At the B2GP-PLYP-D3(BJ)//ωB97X-D3(BJ) level, the gas-phase electron-impact dissociative ionization MoSF + e⁻ → F⁺ + MoS + 2e⁻ (remark: not checked against measurements) shows a 0 K thermochemical limit for the reaction of 23.10 eV.
At the PBE0-D3(BJ)//ωB97X-D3(BJ) level, the ligand redistribution Pt(CH3)2(CO)2(g) + BH3(g) → PtH(CH3)(CO)2(g) + BH2CH3(g) (remark: not checked against measurements) shows a heat of reaction ΔH at 298 K of -60.9 kJ/mol.